Simulation summary

r2SCAN+D3(BJ) run on Ca₂MgS₃ (calcium magnesium sulfide) (space group Immm, No. 71) finished: computed band-gap energy = 3.02 eV
GGA-PBEsol run on Mn₃ZnF₈ (manganese zinc fluoride) (space group C222, No. 21), neutral F vacancy (site 3 of 3), 36-atom supercell (remark: not the ground state) finished: computed energy gap between occupied and unoccupied states = 0.280 eV
r2SCAN+SOC run on MoReS₂Te₂ (space group Cm, No. 8) (remark: doubtful: it includes the strain energy of another functional's geometry) finished: formation energy from the elements = -0.39 eV atom⁻¹
r²SCAN run on CaY3 (space group P-6m2), Hf substituting for Y (next to 12 Y), 1 in 27 finished: near-Fermi-level density of states (DOS, window half-width ≈ 0.4 eV) = 1.544 states/eV per atom
SCAN+rVV10 run on Ca₄Al₆O₁₃ (calcium aluminum oxide) (space group I4̄3m, No. 217), substitutional P impurity at the O site (3-fold site), on 1 of 26 sublattice sites finished: computed largest E_g near the Fermi energy = 1.818 eV, computed energy gap between occupied and unoccupied states = 1.818 eV
r²SCAN run on Mg2SeTe (space group I-42d), (110) surface, 4.4 Å film finished: EA = 2.87 eV
PET-OMat-S (machine-learned potential) run on ScAuIn intermetallic (space group P6₃/mmc, No. 194) finished: elastic modulus C44 = 18.38 GPa, Poisson's ratio (Hill) = 0.356, longitudinal sound speed in the polycrystalline material = 3.528 km s⁻¹, transverse sound velocity v_t of the polycrystalline aggregate = 1.668 km s⁻¹, Debye temperature (elastic) = 203.6 K
HSE run on LiBaP (space group P63/mmc), (11-20) surface, 4.5 Å film finished: ionization potential (IP) = 2.15 eV
HISS run on BeAg₂SnS₄ (beryllium silver tin sulfide) (space group I4̄, No. 82), (100)-oriented surface, 5.6 Å slab finished: EA = 3.26 eV
GGA-PBEsol run on CsTbS₂ (cesium terbium sulfide) (space group R3̄m, No. 166) finished: net magnetic moment μ = 1.50 Bohr magnetons per atom
GGA-PBEsol run on Ba6Ga2O (space group P21/c), Cs substituting for Ba (site 1 of 3), 1 in 24 finished: energy of substitution = 0.87 eV
M05-2X run on Cd₄Hg₃Te₇ (cadmium mercury telluride) (space group C2, No. 5), substitutional S impurity at the Te site (site 5 of 7), on 1 of 14 sublattice sites finished: computed largest E_g near the Fermi energy = 2.866 eV, computed energy gap between occupied and unoccupied states = 2.866 eV
PET-MAD-S 1.6 (machine-learned potential) run on La₂Cu₂GeSn(112̄0) surface (space group P6̄m2, No. 187), 4.4 Å slab finished: surface energy = 1.21 J/m^2
LDA run on Ni₃Fe intermetallic (space group P6₃/mmc, No. 194) finished: computed band-gap energy = 0.00 eV
r²SCAN run on rhombohedral BaTiO₃, substitutional Rb impurity at the Ba site, on 1 of 9 sublattice sites finished: lattice parameter a = 5.681 Å, cell parameter along the c axis = 6.991 Å, average distance from the dopant site to its 12 nearest neighbors = 2.886 Å, ΔV_atom/V_atom = 0.005 %
GGA-PBEsol run on ordered Sn₀.₂₅Si₀.₇₅(100) surface (space group Pmmn, No. 59), hydrogen-terminated film, 12.1 Å thick finished: EA = 3.66 eV